We ran RPBE//rev-vdW-DF2 on the surface step SiHOC(CH3)(CHC(CH3)(O))* → SiOC(CH3)(CHC(CH3)(O))* + H* on the Ru(10-11) surface (remark: the saddle is mainly another motion than the bond's breaking) and found that its activation barrier from the adsorbed reactant is 0.03 eV.